Calculated properties

Q: What does DFT (r2SCAN) give for the point defect V_N⁰ in AlB12C6N10 in Amm2, #38 (at the N-rich extreme)?
A: The defect formation enthalpy ΔHf is 7.60 eV.